Calculated properties

## Y2InN [Cmcm], (001) surface
r2SCAN meta-GGA results
E_vac − E_F: 3.0 eV